First-principles data

compound	functional	onset of strong absorption (10 per μm) [eV]	reflectance at 589 nm [%]	refractive index at 589 nm	extinction coefficient at 589 nm	refractive index at 193 nm	extinction coefficient at 193 nm	lab value
zinc-blende SnTe	OFR2	0.928	30.70	3.140	0.993	1.038	1.631	SnTe (rock salt, Fm-3m): refractive index 6.5 (300 K)